DFT results

Calculations on a neutral vanadium vacancy (Vac$_\text{V}$) (site 2 of 4) in V$_4$CaO$_8$ (P1, no. 1) (26-atom supercell) with r2SCAN meta-GGA yield an average outward breathing displacement of the defect's nearest neighbours of 0.136 angstrom.
Calculations on a neutral Tl vacancy (VTl) in Cr$_2$Tl$_2$BaO$_8$ (R$\bar{3}$m, no. 166) (26-atom supercell) with HSE06 hybrid DFT yield a calculated largest eigenvalue gap in the neighborhood of the Fermi level of 2.577 eV, a calculated HOMO-LUMO gap of 0.213 eV, a total spin magnetic moment of the cell of 1 μB and a largest local magnetic moment (spin contribution) of 0.336 μB.
Calculations on Br substituting for Se in a sheet of Ga4TeSeS2 (1 in 4) with HSE06 hybrid DFT yield a calculated largest eigenvalue gap in the neighborhood of the Fermi level of 2.171 eV and a calculated HOMO-LUMO gap of 0.000 eV.
Calculations on an In-on-Au substitution (InAu) (site 4 of 5) in AlAu$_{14}$Mg (P4/mmm, no. 123) (1 in every 28 substituted) with HSE06 hybrid DFT (remark: doubtful: the k-mesh, or the interpolation on it, may be too coarse) yield an electronic DOS in a window of about ±0.4 eV centered on the Fermi energy of 0.262 states/eV per atom.
With r2SCAN meta-GGA, we obtain for a neutral Cu interstitial defect (Cu$_\text{i}$) in IrZnF$_6$ (R$\bar{3}$, no. 148) (32-atom supercell) a largest host-atom relaxation distance of 0.218 angstrom.
Calculations on Te substituting for I (site 1 of 2) in KScTl2I6 (R3) (1 in 18) with HSE06 hybrid DFT yield a ΔE$_{sub}$ of 1.93 eV.
Calculations on AgAu$_5$Sb (P4/mmm, no. 123) with HSE12 yield an electronic DOS in a window of about ±0.4 eV centered on the Fermi energy of 0.286 states/eV per atom.
With PET-OMAD-S (machine-learned potential), we obtain for BaMgAl2 (C2/m) a shear modulus (VRH average) of 19.67 GPa, an isotropic Young's modulus in the Voigt–Reuss–Hill (VRH) scheme of 49.06 GPa, a ν$_{VRH}$ of 0.247, a polycrystalline longitudinal sound velocity of 4.323 km s⁻¹, a polycrystalline transverse sound velocity of 2.506 km s⁻¹ and a Debye temperature from elastic constants of 270.8 K.
Calculations on SnAl$_2$Sr$_2$BaO$_9$ (P$\bar{3}$m1, no. 164) with WC yield an electronic DOS in a window of about ±0.4 eV centered on the Fermi energy of 0.647 states/eV per atom.
Calculations on the (11-20) surface of TiIr2RhAl4 (R-3m) (10.7 Å film) with HISS (remark: not the ground state) yield a total magnetic moment per atom of 0.13 Bohr magnetons per atom.
Calculations on ScInGaN3 (P3m1) with DD-r2SCANH yield a calculated largest eigenvalue gap in the neighborhood of the Fermi level of 2.209 eV and a calculated HOMO-LUMO gap of 2.209 eV.
Calculations on Ti$_2$Zr$_2$N$_3$ (C2/m, no. 12) with r2SCAN+SOC yield an electronic DOS in a window of about ±0.2 eV centered on the Fermi energy of 0.461 states/eV per atom.